Computed values

[DFT (r2SCAN)] monoclinic ZrO2, C on the O site adjacent to Al on the Zr site, charge +3, at a 3-fold site of O, C1 symmetry, atom: the defect's Al, with 4 O and 1 C as neighbours: largest wavenumber from the one-atom partial Hessian (rest of the lattice frozen) = 569 1/cm, second-highest vibrational wavenumber from the single-atom partial Hessian (all other atoms frozen) = 450 1/cm, single-atom vibrational frequency in the softest direction with all other atoms frozen = 398 1/cm